{"formula": "Ga7P2Bi4Sb", "sg": "R3m", "xc": "r2SCAN meta-GGA", "density [g cm⁻³]": 6.386, "average nearest-neighbor distance [angstrom]": 2.573, "unit cell dimension a [angstrom]": 4.290, "lattice parameter c [angstrom]": 73.78, "⟨dNN⟩ (Bi site, 4-fold coordination) [angstrom]": 2.693}
{"formula": "CaAgSb", "sg": "#62", "xc": "HSE06 hybrid DFT", "calculated minimum direct band gap [eV]": 0.888, "median optical transition energy [eV]": 3.382}
{"formula": "CrTi2HfN4", "sg": "#160", "case": "pressure: 4 GPa", "xc": "PBEsol+DMFT", "calculated energy band gap [eV]": 0.00}
{"formula": "Fe6Al2GaB6", "sg": "C2/m", "xc": "DFT (PBEsol)", "E_form [eV per atom]": -0.39}